Simulation summary

LuCuIn3 [I4mm] by PET-MAD-S 1.6 (machine-learned potential) -> lowest zone-center optical phonon frequency (negative if imaginary) 44.66 cm⁻¹
AsScSeTe2 [R-3m] by r2SCAN+rVV10 -> lowest zone-center optical phonon frequency (negative if imaginary) 17.31 cm⁻¹
Ti6SeO5 [P-62m], (10-10) in-plane biaxial strain of -2% by hybrid DFT (HSE06) -> theoretical electronic band gap 0.00 eV
K2Pt3Se4 [Fmmm] by hybrid DFT (HSE06) -> theoretical electronic band gap 1.82 eV
YCo2SiAs [I4mm] by DFT (PBEsol) -> magnetic moment per atom 0.15 μB/atom
PbGe2Te3 [Cm], +2% biaxial strain in the (001) plane by DFT (r2SCAN) (remark: doubtful) -> average ε∞ 20.59, n_avg (long-wavelength limit, mean over directions) 4.538
Ti2MoSb [P4/mmm] by DFT (r2SCAN) -> intrinsic resistivity at 300 K 31.9 uOhm cm
CuZn2Ga [Pmm2] by optB88-vdW -> formation energy 0.02 eV per atom
Y2ZrCu3 [P-3m1] by DFT (LDA) -> theoretical electronic band gap 0.00 eV
alpha-N [Pa-3], under 1.5 GPa pressure by r2SCAN+rVV10 -> cell volume per atom 16.2 Å^3/atom
LaRu2Si2N [I4/mmm], -3% uniaxial strain along [110] by hybrid DFT (HSE06) -> theoretical electronic band gap 0.00 eV
ordered Hg0.75Zn0.25Te [Pm], under uniaxial strain of -3.6% in the [100] direction, other dimensions fixed by DFT (PBEsol) -> E_strained − E_unstrained 10.81 meV atom⁻¹, σ_uniaxial (tensile > 0) -2.989 GPa
half-Heusler ZrIrAs [F-43m] by PET-OMAD-S (machine-learned potential) (remark: without LO-TO splitting) -> ω_max(Γ) 214 cm⁻¹
ordered GaP0.4Sb0.6 [I-4m2], in the unit cell of Al5P2Sb3 by PET-OMat-S+D3(BJ) (machine-learned potential) -> lowest zone-center optical phonon frequency (negative if imaginary) 45.36 cm⁻¹
CaSc2Ni3 [P4/mmm] by SevenNet-l3i5 (machine-learned potential) -> lowest zone-center optical phonon frequency (negative if imaginary) 69.97 cm⁻¹
MgSe2 [R-3m] by hybrid DFT (HSE06) -> lowest zone-center optical phonon frequency (negative if imaginary) 99.38 cm⁻¹